Computed values

[PBEsol] S diffusion in bulk Mo (remark: the same calculation in r2SCAN missed its lab check): activation energy including any defect formation = 3.11 eV
[r2SCAN] O diffusion along the (21-31) twin boundary in hcp Ru (remark: this method missed its lab check): activation energy including any defect formation (along [-12-1-3]) = 0.60 eV, activation energy including any defect formation (in the plane, perpendicular to [-12-1-3]) = 1.71 eV, activation energy in the easiest direction minus the bulk's = -0.53 eV, activation energy in the easiest direction minus the bulk's, plus the segregation energy = -2.60 eV